First-principles data

Na2NiAs2 [Cmcm, orthorhombic] by DFT-HSE06 → computed minimum direct band gap 1.75 eV
SmCuO2 [R-3m, rhombohedral] by DFT-HSE06 (remark: 4f levels left out) → computed minimum direct band gap 3.93 eV